Calculated properties

hexagonal indium(I) chloride (InCl) in P63/mmc, hexagonal
functional: LDA
calculated smallest direct gap: 2.097 eV